DFT results

HSE gives the $\mathrm{Si_{i}}$ defect in diamond cubic elemental silicon (space group Fd$\bar{3}$m, No. 227) (charge +1, spin 1/2, about C3v symmetry, nucleus: Si with 4 Si at 2.35 to 2.37 Å, 4.49 Å from the atom with the most spin, mean of 3 alike) (remark: this charge is never the stable one; the isotropic part lacks core polarization) an isotropic ²⁹Si hyperfine coupling a of -59.9 MHz and an axial ²⁹Si hyperfine coupling b (A∥ = a + 2b) of -2.45 MHz.